When an orthorhombic Tl₂TiO₃(100) slab (space group Pnma) (18.9 Å film) is calculated with N12-SX, the CBM depth below vacuum is 2.20 eV. We ran hybrid DFT (HSE06) on the (010) surface of Ga4N3As (space group Cm) (8.4 Å film) and found that its CBM depth below vacuum is 3.93 eV. We ran hybrid DFT (HSE06) on a tetragonal CdZn₂SeTe₂(100) slab (space group I-4m2) (8.6 Å film) and found that its CBM depth below vacuum is 3.56 eV. When a (010)-oriented surface of monoclinic BaS₂ (barium disulfide) (space group C2/c) (7.0 Å film) is calculated with DFT-PBEsol, the CBM depth below vacuum is 2.22 eV. We ran DFT (r2SCAN) on a tetragonal BeCdSn₂As₄(100) slab (space group I-4) (11.6 Å film) and found that its CBM depth below vacuum is 4.02 eV. We ran HISS on a two-dimensional crystal of CuC₃NH₄I and found that its CBM depth below vacuum is 3.24 eV. When the (010) surface of Sn2BiSbSe5 (space group Cm) (8.8 Å film) is calculated with DFT-PBEsol, the CBM depth below vacuum is 4.46 eV. When the (110) surface of wolframite-type MgMoO4 (space group P2/c) (3.6 Å film) is calculated with HISS, the CBM depth below vacuum is 2.71 eV. We ran WC on the (100) surface of Ag2HgSiSe4 (space group I-42m) (5.8 Å film) and found that its CBM depth below vacuum is 4.22 eV. We ran rev-vdW-DF2 on a two-dimensional crystal of orthorhombic Mg₃Sn₅O₈ (space group Cmm2) (2 layers) (remark: doubtful) and found that its CBM depth below vacuum is 3.54 eV. When the (11-20) surface of CsPbBiCl6 (space group P312) (11.0 Å film) is calculated with PBEsol+D3(BJ), the CBM depth below vacuum is 3.67 eV. When a monoclinic Sc₄STe₅(010) slab (space group C2/m) (7.8 Å film) is calculated with DFT (LDA), the CBM depth below vacuum is 4.76 eV.